Calculated properties

## TlGdSeS in R3m
r²SCAN+rVV10 results
mean Bader basin volume (Tl): 30.3 Å³
mean Bader basin volume (Gd): 17.2 Å³
mean Bader basin volume (Se): 32.9 Å³
mean Bader basin volume (S): 30.3 Å³

## C$_{16}$H$_{20}$N$_{2}$O$_{8}$ in P$\bar{1}$
r²SCAN+rVV10 results
mean Bader basin volume (C): 9.0 Å³
mean Bader basin volume (H): 4.3 Å³
mean Bader basin volume (O): 15.4 Å³
mean Bader basin volume (N): 13.6 Å³

## VFe$_{2}$Co intermetallic in F$\bar{4}$3m
r2SCAN results
mean Bader basin volume (V): 9.8 Å³
mean Bader basin volume (Fe): 12.2 Å³
mean Bader basin volume (Co): 12.9 Å³

## K$_{2}$Ga$_{2}$Sb$_{2}$O$_{7}$ in P$\bar{3}$m1
r2SCAN results
mean Bader basin volume (K): 20.2 Å³
mean Bader basin volume (Ga): 9.1 Å³
mean Bader basin volume (Sb): 27.2 Å³
mean Bader basin volume (O): 17.5 Å³

## Li2PbCeCl8 in P-1
r²SCAN+rVV10 results
mean Bader basin volume (Li): 3.7 Å³
mean Bader basin volume (Pb): 24.3 Å³
mean Bader basin volume (Ce): 17.7 Å³
mean Bader basin volume (Cl): 34.1 Å³

## Ba$_{4}$Ag$_{3}$Au intermetallic in Pmm2
r2SCAN results
mean Bader basin volume (Ba): 33.0 Å³
mean Bader basin volume (Ag): 37.9 Å³
mean Bader basin volume (Au): 39.6 Å³

## TaNi$_{5}$Cu$_{2}$ intermetallic in I4/mmm
r2SCAN results
mean Bader basin volume (Ta): 12.2 Å³
mean Bader basin volume (Ni): 11.4 Å³
mean Bader basin volume (Cu): 11.1 Å³

## Pd5Bi4 in I4/m
r2SCAN results
mean Bader basin volume (Pd): 18.5 Å³
mean Bader basin volume (Bi): 28.7 Å³

## Zr$_{2}$Pd$_{2}$Zn$_{3}$ intermetallic in C2/m
r2SCAN results
mean Bader basin volume (Zr): 15.1 Å³
mean Bader basin volume (Pd): 21.1 Å³
mean Bader basin volume (Zn): 15.0 Å³

## Y$_{8}$GaAl$_{2}$ intermetallic in C2/m
r2SCAN results
mean Bader basin volume (Y): 23.2 Å³
mean Bader basin volume (Ga): 41.0 Å³
mean Bader basin volume (Al): 41.5 Å³

## MgHfCu$_{2}$ intermetallic in P4/mmm
r2SCAN results
mean Bader basin volume (Mg): 6.2 Å³
mean Bader basin volume (Hf): 14.9 Å³
mean Bader basin volume (Cu): 21.9 Å³

## zirconium aluminum germanide Zr$_{2}$AlGe in P2$_{1}$/m
r2SCAN results
mean Bader basin volume (Zr): 16.7 Å³
mean Bader basin volume (Al): 18.0 Å³
mean Bader basin volume (Ge): 25.6 Å³

## Cr(SO$_{4}$)F in P$\bar{1}$
r²SCAN+U results
mean Bader basin volume (Cr): 7.6 Å³
mean Bader basin volume (S): 3.3 Å³
mean Bader basin volume (O): 14.4 Å³
mean Bader basin volume (F): 13.2 Å³

## iron rhodium oxide Fe$_{2}$RhO in P3m1
r2SCAN results
mean Bader basin volume (Fe): 10.8 Å³
mean Bader basin volume (Rh): 16.6 Å³
mean Bader basin volume (O): 10.6 Å³

## ordered Hg$_{0.5}$Cd$_{0.5}$O in C2/m
r2SCAN results
mean Bader basin volume (Hg): 23.4 Å³
mean Bader basin volume (Cd): 14.4 Å³
mean Bader basin volume (O): 13.5 Å³

## AgAu$_{5}$Zn$_{3}$ intermetallic in P6$_{3}$/mcm
r2SCAN results
mean Bader basin volume (Ag): 16.1 Å³
mean Bader basin volume (Au): 19.4 Å³
mean Bader basin volume (Zn): 11.5 Å³